At the r2SCAN-D4//ωB97X-D3(BJ) level, the gas-phase abstraction SiCl(CH3)3 + O → SiCl(CH2)(CH3)2 + OH shows a reaction enthalpy at 298 K of -27.2 kJ/mol.
According to r2SCAN-D4//ωB97X-D3(BJ), the gas-phase protolysis In(CH3O)2Cl + CH3OH → In(CH3O)3 + HCl has a reaction enthalpy at 298 K of 91.7 kJ/mol.
According to r2SCAN-D4//ωB97X-D3(BJ), the silylation channel of the gas-phase ReF$_{6}$ + Si$_{2}$H$_{6}$ reaction leading to Re(SiH$_{3}$)F$_{5}$ + SiH$_{3}$F (remark: not checked against measurements; strong spin-orbit coupling is left out) has a reaction enthalpy at 298 K of -46.3 kJ/mol.
According to PBE0-D3(BJ)//ωB97X-D3(BJ), the gas-phase reaction CoCp2 + Si(NH2)4 → Co(NH2)Cp + Si(NH2)3(cyclo[CHCHCHCHCH]) (second reactant: a molecular model of an amino group; surface modeled: silicon nitride) (remark: not checked against measurements) has a reaction enthalpy at 298 K of 161.0 kJ/mol.
According to ωB97M-V//ωB97X-D3(BJ), the gas-phase ligand exchange Mo((CH3)3CN)2Cl2 + Si2H6 → MoH((CH3)3CN)2Cl + SiH3SiH2Cl (remark: not checked against measurements) has a reaction enthalpy at 298 K of 32.4 kJ/mol, a Gibbs energy of reaction at 100 °C and 1 bar of 23.2 kJ/mol, a Gibbs energy of reaction at 200 °C and 1 bar of 20.7 kJ/mol, a Gibbs energy of reaction at 300 °C and 1 bar of 18.2 kJ/mol and a Gibbs energy of reaction at 400 °C and 1 bar of 15.6 kJ/mol.
At the PBE0-D3(BJ)//ωB97X-D3(BJ) level, the gas-phase ligand exchange Cu(iPr-amd) + SiH2Cl2 → CuH + SiHCl2N(C(CH3)(NCH(CH3)2))(CH(CH3)2) (iPr-amd: N,N'-diisopropylacetamidinate) (remark: not checked against measurements) shows a reaction enthalpy at 298 K of -34.9 kJ/mol.
According to PBE0-D3(BJ)//ωB97X-D3(BJ), the gas-phase insertion MoHCp(CO)3 + SiH2 → Mo(SiH3)Cp(CO)3 (remark: the same calculation in ωB97M-V missed its lab check on transition metals' reaction enthalpies) has a reaction enthalpy at 298 K of -286.6 kJ/mol.
At the PBE0-D3(BJ)//ωB97X-D3(BJ) level, the gas-phase ligand-exchange reaction TiHBr$_{3}$ + SiH$_{4}$ → TiH$_{2}$Br$_{2}$ + SiH$_{3}$Br (remark: not checked against measurements) shows a reaction enthalpy at 298 K of 116.0 kJ/mol.